Calculated properties

InGaP2 in P3m1, 1 + 1 superlattice by r²SCAN => density ρ 4.460 g/cm³, mean nearest-neighbour (NN) spacing 2.413 Å, lattice parameter along the a axis 4.000 Å, length of lattice vector c 6.621 Å, average distance d$_{avg}$ from In to the 4 nearest atoms 2.515 Å, average distance d$_{avg}$ from Ga to the 4 nearest atoms 2.410 Å
HfV$_2$As in Cmcm, orthorhombic by r²SCAN => density ρ 9.326 g/cm³, mean nearest-neighbour (NN) spacing 2.527 Å, lattice parameter along the a axis 3.408 Å, b lattice parameter 9.695 Å, length of lattice vector c 7.658 Å, average distance d$_{avg}$ from As to the 9 nearest atoms 2.559 Å